Q: What does LAK on r²SCAN geometries give for an O atom (bonded to 1 In, 1 Ga and 1 Zn; 3.91 Å from the defect) at an O vacancy holding one H (charge +1; as H on metal; the missing O was bonded to 2 In, 1 Ga and 1 Zn; nearest metals Zn at 2.1 Å, Ga at 2.2 Å, In at 2.6 Å, In at 2.7 Å and Ga at 3.3 Å) in underdense amorphous InGaZnO4 of density 4.75 g/cm³ (remark: such values missed their lab check; a learned potential made the glass)?
A: The quadrupole coupling C_Q of ¹⁷O is 4.47 MHz.